Calculated properties

## bond-breaking step HCOOH* → HCOO* + hydrogen adatom on ruthenium (10-15) with a preadsorbed C2H5 density of 5.9 nm⁻², cell cross-section 1.35 nm^2
rev-vdW-DF2 results
remark: this method missed its lab check on clean surfaces' barriers; the layer has a lower arrangement that the search missed; the layer rearranges into a higher form than its reference, and a lower one may exist; the search may have missed a lower arrangement of the layer; any barrier to entering the layer is left out
transition-state energy referenced to the vapor-phase reactant: -0.25 eV

## bond-breaking step HCOOH* → CHOH* + oxygen adatom on molybdenum (321) with a preadsorbed N(CH3)2 density of 3.6 nm⁻², cell cross-section 1.11 nm^2
rev-vdW-DF2 results
remark: this method missed its lab check on clean surfaces' barriers; any barrier to entering the layer is left out
transition-state energy referenced to the vapor-phase reactant: -1.01 eV

## Rh(acac)(CO)2* → Rh(CO)2* + acac* step on Rh(111) with 6.4 CH3 per 100 Å² preadsorbed, 1.57 nm² cell, acac: acetylacetonate
rev-vdW-DF2 results
remark: this method missed its lab check on clean surfaces' barriers; any barrier to entering the layer is left out; DFT didn't follow the whole path
transition-state energy referenced to the vapor-phase reactant: 0.29 eV